Compound  Symmetry  System  Theory  Zero phonon line (hole capture at charge 0) [eV]  Relaxation energy (hole capture at charge 0) [eV]  Mean phonon energy (hole capture at charge 0) [meV]  Lower bound on the Huang Rhys factor (hole capture at charge 0)  Classical barrier to nonradiative capture (hole capture at charge 0) [eV]  Emission peak if radiative (hole capture at charge 0) [eV]
YSeF  P21/m  Zr on Y's site, site 2e at 0.54 0.25 0.37  r2SCAN with HSE06 band edges  2.10  0.39  27  14.5  1.89  1.71